{"compound": "In2Pd3", "space_group": "P63/mmc", "method": "r2SCAN meta-GGA", "nearest neighbours (Pd–In) [Å]": 2.72}